DFT results

r²SCAN predicts that a neutral Ga vacancy (8-fold site) in Mg2Ga5 [I4/mmm] (28-atom cell) has a mean outward shift of the defect site's first shell of neighbours of -0.053 Å and a largest shift of a host atom of 0.194 Å.
HSE06 predicts that the neutral V_{Al} defect in Al2CuNb [P4/mmm, #123] (32 atoms per supercell) has a density of states within about 0.4 eV of the Fermi level of 0.263 states/eV per atom.
DSH gives Na substituting for Sr in Ruddlesden-Popper Sr2TiO4 [I4/mmm] (1 in 10) a computed gap between filled and empty levels of 0.000 eV, a net spin moment of the cell of 1 μB and a largest spin moment on one atom of 0.252 μB.
LDA predicts that a (100)-oriented Ag3PTe4 surface [Pmn21, #31] (17.3 Å thin film) has a computed band gap of 0.5 eV.
r²SCAN gives S substituting for Sb (site 3 of 3) in Ga7AsSb6 [Imm2] (1 in 12) a lattice constant a of 4.291 Å, a lattice constant b of 29.90 Å, a lattice constant c of 6.026 Å, a mean distance from the doped site to its 4 nearest neighbours of 2.503 Å and a change in volume per atom of -1.023 %.
LDA predicts that the neutral Sb_{Rh} defect in RhVSb [F-43m, #216] (24 atoms per supercell) has a density of states within about 0.4 eV of the Fermi level of 1.048 states/eV per atom, a spin polarisation near the Fermi level of 65.31 %, a net spin moment of the cell of 12.57 μB and a largest spin moment on one atom of 1.838 μB.
r²SCAN predicts that the La_{U} defect in B1 uranium monoarsenide (1-in-16 replacement) has a density of states within about 0.4 eV of the Fermi level of 1.216 states/eV per atom, a spin polarisation near the Fermi level of 76.85 %, a net spin moment of the cell of 41.74 μB and a largest spin moment on one atom of 2.487 μB.
rev-vdW-DF2 gives the O_{P} defect (site 3 of 3) in Al3Ga4P7 [R3, #146] (1-in-21 replacement) a computed widest gap near the Fermi level of 0.844 eV and a computed gap between filled and empty levels of 0.000 eV.
MS0 gives a (100)-oriented NbRbAsO5Cl surface [P4/nmm, #129] (13.4 Å thin film) an ionization potential of 7.6 eV.
r²SCAN predicts that Nb2FeS6 [C2/m, #12] (remark: doubtful: it includes the strain energy of another functional's geometry) has a formation energy of -0.9 eV/atom.
PET-MAD-S 1.6 (machine-learned potential) gives Al2Ga2PSb3 [Cm, #8] a volume of 27 Å³/atom.
PET-OMat-S (machine-learned potential) gives Pd11NiCo2Sb2 [I4/mmm, #139] a bulk modulus of 149 GPa.